BiSbSeTe2 (space group R-3m, #166) by rVV10 (remark: without LO-TO splitting) -> maximum zone-center phonon frequency (no LO-TO splitting) 165 cm-1